First-principles data

CaMoO4 (I41/amd), (110) surface, 10.4 Å film; HSE06 hybrid DFT; specific surface energy 0.5 J m-2
(001) lithium monoarsenide surface (P21/c, no. 14), film 9.4 angstroms in thickness; WC; specific surface energy 0.4 J m-2
PtBaGe3 (I4mm, no. 107), Pd on the Pt site, site fraction 1/5; HSE06 hybrid DFT; substitutional energy 0.4 eV
Ta3Mo8 (C2/m), (110) surface, 8.3 Å film; rev-vdW-DF2; work function 4.3 eV
Al8Cu2Ni2W3Ru (Fmmm, no. 69); GGA-PBEsol; mean density of states in a window of roughly ±0.4 eV centred on EF 0.506 states/eV per atom; G_VRH 62.89 GPa; polycrystalline Young's modulus (Hill) 168.0 GPa; highest Γ-point phonon frequency of the simulation cell 361.6 1/cm; VRH Poisson's ratio 0.335; longitudinal acoustic velocity (polycrystalline average) 5.454 km s⁻¹
Ga2STe2 (Cm, no. 8); GGA-PBEsol; average volume per atom 28 Å³ per atom
Sc7Rh2Se2 (Imm2); PET-OMat-S (machine-learned potential) (remark: without LO-TO splitting); highest phonon wavenumber at q = 0 (without LO–TO splitting) 263 1/cm
Al4Ga2PdY (P4/mmm, no. 123), neutral Y self-interstitial, 32-atom host supercell, chemical potentials taken from the elemental phases; MACE-MPA-0 (machine-learned potential); formation energy 1.8 eV